Computed values

- monoclinic Ca2AgSbO6 (space group P2_1/m, no. 11): DFT-r2SCAN Frohlich constant for electrons 1.80, conduction-band polaron binding energy 105 meV, effective mass of the electron polaron 1.7 m_0, average LO phonon energy 57 meV
- orthorhombic KNaGeO3 (space group Pna2_1, no. 33): DFT-r2SCAN Frohlich constant for electrons 3.09, conduction-band polaron binding energy 142 meV, effective mass of the electron polaron 0.84 m_0, Fröhlich coupling constant α for holes 13.9, average LO phonon energy 44 meV
- Hg3Se2Cl2 (space group I213): r2SCAN+rVV10 and r2SCAN Frohlich constant for electrons 1.75, conduction-band polaron binding energy 31 meV, effective mass of the electron polaron 0.42 m_0, Fröhlich coupling constant α for holes 4.93, polaron binding energy E_p (holes) 91 meV, average LO phonon energy 17 meV
- tetragonal PtSnO4 (space group I4_1md, no. 109): DFT-r2SCAN Frohlich constant for electrons 0.818, conduction-band polaron binding energy 43 meV, effective mass of the electron polaron 0.56 m_0, Fröhlich coupling constant α for holes 1.76, polaron binding energy E_p (holes) 93 meV, hole polaron effective mass 3.1 m_0